Calculations on an iron dopant on a boron site in zinc-blende boron nitride (total magnetic moment 4 μB for q = +1 and 5 μB for q = 0, metastable configuration at q = +1) with HISS (remark: a lower electronic state was found) yield a ΔQ (+1/0) of 0.52 amu^½ Å and a max. atomic displacement, +1/0 of 0.05 Å.
Calculations on a defect pair of an indium vacancy and a nitrogen dopant on an oxygen site in bixbyite indium oxide (In site surrounded by 6 O atoms averaging 2.19 Å away, m<sub>tot</sub>(q = +3) = 1 μB, m<sub>tot</sub>(q = +2) = 0 μB) with hybrid DFT (HSE06) (remark: it has rearranged away from the named sites; one charge is never the lowest (negative U); the same atoms are lower as another defect) yield a ΔQ (+3/+2) of 2.95 amu^½ Å and a max. atomic displacement, +3/+2 of 0.17 Å.
With DD-r2SCAN, we obtain for a magnesium dopant on a tin site in rutile tin dioxide (N↑ − N↓ equivalent to 2 μB at q = 0 and 1 μB at q = -1) a ΔQ (0/-1) of 3.15 amu^½ Å and a max. atomic displacement, 0/-1 of 0.18 Å.
With DFT (r2SCAN), we obtain for a copper dopant on an aluminum site in alpha-alumina (N↑ − N↓ equivalent to 1 μB at q = +1 and 2 μB at q = 0) a ΔQ (+1/0) of 0.87 amu^½ Å and a max. atomic displacement, +1/0 of 0.08 Å.